DFT results

According to HSE06, a nitrogen interstitial defect in monoclinic HfO$_{2}$ (No. 14) (net spin 1 μB at charge -2 and 0 μB at charge -3) (remark: one charge is never the lowest (negative U); the same atoms are lower as another defect; such energies were too low in their lab check) has an E$_{em}$^vert (e⁻ capture, initial q = -2) of 0.80 eV and a vertical absorption energy for exciting an electron from the defect at charge -3 to the conduction band of 4.44 eV.

According to DD-r2SCAN, a substitutional oxygen impurity at the carbon site in 4H-CSi (on the quasi-cubic site of C, net spin 1 μB at charge +1 and 0 μB at charge 0, in a metastable form at charge +1) (remark: such values missed their lab check) has an E$_{em}$^vert (e⁻ capture, initial q = +1) of 0.50 eV, a vertical absorption energy for exciting an electron from the defect at charge 0 to the conduction band of 2.52 eV, a vertical PL energy, valence band hole captured by the defect at q = 0 of 0.99 eV and a vertical hole photoionization energy of the defect in charge state +1 of 3.00 eV.

According to HSE06, a gold interstitial defect in Si-I (net spin 1 μB at charge 0 and 0 μB at charge -1, in a metastable form at charge -1) (remark: one charge is never the lowest (negative U); such energies were too low in their lab check) has a vertical PL energy, valence band hole captured by the defect at q = -1 of 1.13 eV.